Simulation summary

When AuSrTeF (space group P4/nmm) is calculated with r²SCAN, the heat of formation is -2.02 eV per atom. We ran r2SCAN+rVV10 on caesium arsenide (space group I4/mcm) and found that its heat of formation is -0.30 eV per atom. When Sr₂Zn₂O₇B₂ (space group P312) is calculated with r2SCAN+rVV10, the heat of formation is -2.57 eV per atom. When ReWTa₄B₄ (space group P4/m) is calculated with PBE, the heat of formation is -0.69 eV per atom. When ZrRb₃F₇ (space group Fmm2) (spin-unpolarized) is calculated with PBE0, the heat of formation is -3.42 eV per atom. We ran r²SCAN on osmium(VI) oxide (space group P6/mmm) and found that its heat of formation is -1.04 eV per atom. When As₂I₄·H₂O (space group P1) is calculated with r2SCAN+D4, the heat of formation is -0.41 eV per atom. When Sr5NbN5 (space group Pbcm) is calculated with HSE06, the heat of formation is -0.81 eV per atom. When NbCsN₂ (space group Fd-3m) is calculated with r²SCAN, the heat of formation is -1.01 eV per atom. When TaNaCs₂S₄ (space group Cmc2₁) is calculated with r²SCAN, the heat of formation is -1.46 eV per atom. When TaInO₃ (space group Pm-3m) is calculated with r²SCAN, the heat of formation is -2.29 eV per atom. We ran PBE on PtBa (space group Pm-3m) and found that its heat of formation is -0.68 eV per atom.